Calculations on a free-standing 2D crystal of NbMoSe₄ (space group Cm) (1 layer thick) with r²SCAN+D3(BJ) yield a density of states within about 0.2 eV of the Fermi energy of 0.543 states/eV per atom.
With rSCAN, we obtain for Hf incorporated on the Ta sublattice in barium cadmium tantalate (Ba₃CdTa₂O₉) (space group P3̄m1) (1/4 substitution) a computed largest energy gap near the Fermi level of 3.971 eV and a computed electronic gap between occupied and empty levels of 0.000 eV.
Calculations on Br substituting for S (site 2 of 2) in Pb4S3Se (space group R-3m) (1 in 12) with revPBE yield a computed largest energy gap near the Fermi level of 0.388 eV and a computed electronic gap between occupied and empty levels of 0.000 eV.
Calculations on W₂MoTeO₁₂ (space group P1) with DFT (r2SCAN) (remark: doubtful: the cell and its end members may not have kept one structure) yield an excess enthalpy over a mechanical mixture of P21 WMoO₆ and P21 WTeO₆ of 3.455 meV per atom.
With DFT (PBEsol), we obtain for a (112̄0)-oriented surface of ordered AgTa₀.₅Nb₀.₅O₃ (space group R3̄) (10.9 Å thick film) an electron affinity χ of 3.92 eV.
With DFT (PBEsol), we obtain for the (001) surface of beta-FeB (space group Pnma) (4.0 Å film) a γ_surf of 3.18 J/m2.
With DFT (LDA), we obtain for Pb substituting for In (next to 1 In and 3 Se) in a sheet of In3GaSe3S (16.7% Pb) (remark: doubtful) a vacuum work function of 4.71 eV.
Calculations on a (010)-oriented surface of TiIrO₄ (space group Cmmm) (6.5 Å thick film) with DFT (LDA) (remark: doubtful: it includes the strain energy of another functional's geometry) yield a γ_surf of 1.25 J/m2.
Calculations on a neutral vacancy on the Hf sublattice in Hf₂TiCN₂ (space group P3̄m1) (relative to the pure elements, supercell of 24 atoms) with DFT (PBE) yield a defect formation enthalpy ΔH_f of 5.30 eV.
Calculations on a (001)-oriented surface of scheelite strontium tungsten oxide (11.8 Å thick film) with optB86b-vdW yield an electron affinity χ of 3.07 eV.
Calculations on a (110)-oriented surface of copper (Cu) (3.9 Å thick film) with PBE+D3 yield a vacuum work function of 4.41 eV. In the lab, the (110) surface of Cu (Fm-3m) shows a work function of 4.48 eV (fcc, single crystal, (110) face, photoemission).
Calculations on a neutral vacancy on the Y sublattice (site 1 of 2) in Sc₄Y₃N₇ (space group C2/m) (42-atom simulation cell) with DFT (r2SCAN) yield an average outward relaxation of the first-neighbor shell around the defect of 0.159 angstrom and a maximum host-atom displacement of 0.236 angstrom.
With PET-MAD-S 1.6 (machine-learned potential), we obtain for the (11-20) surface of InScZnO4 (space group R3m) (5.1 Å film) a γ_surf of 1.32 J/m2.
Calculations on the (11-20) surface of Ga2NAs (space group R3m) (5.4 Å film) with DFT (r2SCAN) yield an electron affinity χ of 4.59 eV.
With PBE+D3, we obtain for a (112̄0)-oriented surface of ordered AlP₀.₇₅As₀.₂₅ (space group R3m) (9.8 Å thick film) (remark: doubtful: it includes the strain energy of another functional's geometry) a γ_surf of 1.04 J/m2.
With DFT (PBEsol), we obtain for a neutral B interstitial in tetragonal VIr ((001) biaxial strain ε = +0.75%, 32-atom cell, Ir-rich limit) a defect formation enthalpy ΔH_f of 0.12 eV.
With DFT (PBEsol), we obtain for the (100) surface of PtCu6 (space group C2/m) (4.3 Å film) a density of states within about 0.2 eV of the Fermi energy of 0.395 states/eV per atom.
Calculations on a (100)-oriented surface of TiSi2-type titanium digermanide (3.8 Å thick film) with DFT (LDA) yield a density of states within about 0.2 eV of the Fermi energy of 0.708 states/eV per atom.
With PBEsol+D3(BJ), we obtain for AlGa₂B₃N₃P₃ (space group P6̄2m) an excess enthalpy over a mechanical mixture of P6̄m2 AlBNP and P6̄m2 GaBNP of -4.881 meV per atom.
With DFT (r2SCAN), we obtain for ordered Mg₀.₅Cd₀.₅Al₀.₅In₁.₅S₄ (space group R3m) a crystallographic density D_x of 4.135 g cm⁻³, a mean nearest-neighbor separation of 2.496 angstrom, an a of 7.593 angstrom, a unit cell dimension c of 18.45 angstrom, an average distance d_avg from In to the 6 nearest atoms of 2.616 angstrom and an average distance d_avg from Al to the 6 nearest atoms of 2.471 angstrom.
Calculations on a neutral Nb-on-Ta antisite in K3Ta2NbO9 (space group P4/mmm) (30-atom cell) with DFT (PBEsol) yield an average outward relaxation of the first-neighbor shell around the defect of 0.001 angstrom and a maximum host-atom displacement of 0.056 angstrom.
With optB88-vdW, we obtain for a free-standing 2D crystal of niobium(IV) selenide (NbSe₂) (space group P6₃/mmc) (thickness of 3 layers) a cleavage energy of 0.47 J/m2.
With rSCAN, we obtain for a (110)-oriented surface of germanium-IV (H-capped slab of thickness 9.8 Å) a VBM depth below vacuum of 4.46 eV.
Calculations on As incorporated on the Se sublattice in PtSeTe (space group P3m1) (1/9 substitution) with MACE-MPA-0 (machine-learned potential) yield a substitutional energy of 0.20 eV.
With rev-vdW-DF2, we obtain for ordered Sn₀.₅Si₄.₅C (space group Cm) (remark: doubtful: it includes the strain energy of another functional's geometry) a formation energy per atom of 0.38 eV per atom.
With DFT (PBE), we obtain for Al₃InGa₂N₆ (space group P1) an average ε_∞ of 5.492 and a polarization-averaged long-wavelength refractive index of 2.344.
Calculations on a (112̄0)-oriented surface of ordered Ta₀.₅Nb₀.₅N (space group P6̄m2) (8.9 Å thick film) with DFT (PBE) yield a vacuum work function of 3.98 eV.
With HSE06@PBE, we obtain for a (100)-oriented film of zirconium(IV) oxide (ZrO₂) (~9 Å thick) a computed E_g (direct) of 4.968 eV.
Calculations on a (001)-oriented surface of ordered Ge₀.₅Si₀.₅O₂ (space group P2/c) (4.7 Å thick film) with RPBE (remark: doubtful: it includes the strain energy of another functional's geometry) yield a γ_surf of 0.17 J/m2.
With DFT (PBEsol), we obtain for the (010) surface of Ti5VC6 (space group C2/m) (13.6 Å film) a density of states within about 0.2 eV of the Fermi energy of 0.310 states/eV per atom.
With DFT (r2SCAN), we obtain for the (100) surface of MgAg3 (space group I4/mmm) (8.1 Å film) a vacuum work function of 4.00 eV.
With DFT (r2SCAN), we obtain for Si incorporated on the Ge sublattice in Mg₂TiGeO₆ (space group R3) (1/4 substitution) an a of 4.985 angstrom, a unit cell dimension c of 13.73 angstrom, a ⟨d_NN⟩ (dopant site, 6-fold coordination) of 1.819 angstrom and a ΔV_atom/V_atom of -1.226 %.